crystal, space group, functional, result
ordered CuGa1.5Al0.5, P-4m2, DFT (r2SCAN), wavelength (dip in reflectance) 620 nm; reflectance (dip in reflectance) 47 %
Ba2Pt4SnAs3, P-4m2, DFT (r2SCAN), width of hyperbolic range 0.00 eV; mean interband ε2 from 800 to 2500 nm 28